## Sc2InIrO8 [Cmmm]
DFT-r2SCAN results
reflectance (450 nm): 25 %
reflectance (550 nm): 38 %
reflectance (633 nm): 38 %
reflectance (650 nm): 37 %

## In₄PbBi₃ [I4/mcm]
r2SCAN+rVV10 results
reflectance (450 nm): 80 %
reflectance (550 nm): 82 %
reflectance (633 nm): 81 %
reflectance (650 nm): 81 %

## ScZr₃Sb₂ [I4mm]
DFT-r2SCAN results
reflectance (450 nm): 40 %
reflectance (550 nm): 46 %
reflectance (633 nm): 53 %
reflectance (650 nm): 54 %

## Mg5Au3 [I4/mcm]
DFT-r2SCAN results
reflectance (450 nm): 79 %
reflectance (550 nm): 82 %
reflectance (633 nm): 83 %
reflectance (650 nm): 84 %

## Pd3Zn [I4/mmm]
DFT-r2SCAN results
reflectance (450 nm): 59 %
reflectance (550 nm): 62 %
reflectance (633 nm): 63 %
reflectance (650 nm): 63 %

## YAsSe [Pnma]
DFT-r2SCAN results
reflectance (450 nm): 34 %
reflectance (550 nm): 43 %
reflectance (633 nm): 47 %
reflectance (650 nm): 47 %

## CuAu3Ga2 [Pmmn]
DFT-r2SCAN results
reflectance (450 nm): 60 %
reflectance (550 nm): 70 %
reflectance (633 nm): 74 %
reflectance (650 nm): 74 %

## Ni₅Ga [Cmmm]
DFT-r2SCAN results
reflectance (450 nm): 61 %
reflectance (550 nm): 65 %
reflectance (633 nm): 67 %
reflectance (650 nm): 67 %

## LaPtAl3 [Pnma]
DFT-r2SCAN results
reflectance (450 nm): 53 %
reflectance (550 nm): 51 %
reflectance (633 nm): 51 %
reflectance (650 nm): 52 %

## SrAgZn₂ [Pmn2₁]
DFT-r2SCAN results
reflectance (450 nm): 64 %
reflectance (550 nm): 72 %
reflectance (633 nm): 74 %
reflectance (650 nm): 74 %

## SrMgAg [Pnma]
DFT-r2SCAN results
reflectance (450 nm): 72 %
reflectance (550 nm): 74 %
reflectance (633 nm): 74 %
reflectance (650 nm): 75 %

## Ca₂InSn₃ [Cmmm]
DFT-r2SCAN results
reflectance (450 nm): 67 %
reflectance (550 nm): 72 %
reflectance (633 nm): 71 %
reflectance (650 nm): 71 %

## Y₂Co₃Al [P6₃/mmc]
DFT-r2SCAN results
reflectance (450 nm): 57 %
reflectance (550 nm): 56 %
reflectance (633 nm): 58 %
reflectance (650 nm): 58 %

## MnRhIr2 [I4/mmm]
DFT-r2SCAN results
reflectance (450 nm): 67 %
reflectance (550 nm): 67 %
reflectance (633 nm): 71 %
reflectance (650 nm): 71 %

## Ba₂ZnIn₃Al₄ [P4̄m2]
DFT-r2SCAN results
reflectance (450 nm): 63 %
reflectance (550 nm): 60 %
reflectance (633 nm): 59 %
reflectance (650 nm): 59 %

## YPdCu [Cmcm]
DFT-r2SCAN results
reflectance (450 nm): 47 %
reflectance (550 nm): 48 %
reflectance (633 nm): 56 %
reflectance (650 nm): 57 %

## Pd2RhSb [P4/mmm]
DFT-r2SCAN results
reflectance (450 nm): 64 %
reflectance (550 nm): 61 %
reflectance (633 nm): 61 %
reflectance (650 nm): 61 %

## La₂RhSn₄ [Amm2]
DFT-r2SCAN results
reflectance (450 nm): 45 %
reflectance (550 nm): 46 %
reflectance (633 nm): 51 %
reflectance (650 nm): 51 %

## La₂NiGa₂ [C2/m]
DFT-r2SCAN results
reflectance (450 nm): 52 %
reflectance (550 nm): 51 %
reflectance (633 nm): 53 %
reflectance (650 nm): 52 %

## La₄P₃Se [Cmmm]
r2SCAN+rVV10 results
reflectance (450 nm): 29 %
reflectance (550 nm): 30 %
reflectance (633 nm): 29 %
reflectance (650 nm): 29 %

## InTi3S6 [P-3m1]
r2SCAN+rVV10 results
reflectance (450 nm): 33 %
reflectance (550 nm): 41 %
reflectance (633 nm): 44 %
reflectance (650 nm): 43 %

## SrRu₂IrGa₄ [R3̄m]
DFT-r2SCAN results
reflectance (450 nm): 43 %
reflectance (550 nm): 46 %
reflectance (633 nm): 46 %
reflectance (650 nm): 47 %

## YPd₄Au [F4̄3m]
DFT-r2SCAN results
reflectance (450 nm): 62 %
reflectance (550 nm): 57 %
reflectance (633 nm): 59 %
reflectance (650 nm): 59 %

## Ni₂FeGe [P4/mmm]
DFT-r2SCAN results
reflectance (450 nm): 60 %
reflectance (550 nm): 65 %
reflectance (633 nm): 66 %
reflectance (650 nm): 65 %